Calculated properties

* interstitial La in a-C:H (36 at.% H), charge state q = 0, lowest-energy site per supercell, averaged over supercells: DD-PBE0 on r2SCAN geometries (remark: not checked against measurements; the glass is a bond-switching model; the glass settled further in some cells) solution energy (against a free La atom) -3.22 eV
* amorphous oxide of In and Ga in the atomic ratio 1:1, O atom (bonded to 1 In and 3 Ga; 3.04 Å from the defect) at an O vacancy (charge 0; the missing O was bonded to 1 In and 2 Ga; nearest metals Ga at 1.7 Å, Ga at 1.7 Å, In at 2.5 Å, In at 2.9 Å and Ga at 3.2 Å): HSE06 on r2SCAN geometries (remark: such values missed their lab check; a learned potential made the glass) quadrupole coupling C_Q of ¹⁷O 3.85 MHz
* hydroxylated m-ZrO₂(-111), bridging OH coverage 4.5 nm⁻², reaction [C4H9S]* + MoCl5 → Cl* + [C4H9S]MoCl4 at a full inhibitor layer of butanethiol (bound by BuSH + OH* → C4H9S* + H2O; 3.0 per nm²), 1.33 nm² periodic slab, gas held at 10 Pa: transition-state theory on HSE06-D3(BJ)//r2SCAN+rVV10 (remark: not checked against measurements; no saddle was found; the products lie above the transition state; with estimated vibrations) log10 of the reaction probability per collision (400 °C) 0.0
* Si(111) with one H on each top Si atom, etch step (*Si)Ge(OH)3 + HF(g) + H2O(g) → *SiH + GeF(OH)3(g) + H2O(g) (HF breaking the last Ge-Si back bond, with H2O as the proton's relay), 1.15 nm² surface cell: RPBE//r2SCAN+rVV10 (remark: r2SCAN+rVV10 missed its lab check on barriers) activation barrier (from the adsorbed state) 2.68 eV, transition-state energy (relative to the separated reactants) 2.04 eV, reverse barrier (from the adsorbed products) 2.45 eV